Simulation summary

We ran r2SCAN meta-GGA on MgPt2In (P4/mmm) and found that its bulk modulus K is 156 GPa.
When MgAl2Te4 (I-42m, tetragonal) is calculated with r2SCAN+rVV10, the bulk modulus K is 34 GPa.
We ran r2SCAN meta-GGA on alpha-TeO2 (P41212) and found that its bulk modulus K is 40 GPa. In experiments on it, the bulk modulus is 45 GPa (paratellurite, 298 K, adiabatic).
When YTiF7 (P21/c) is calculated with r2SCAN meta-GGA, the bulk modulus K is 57 GPa.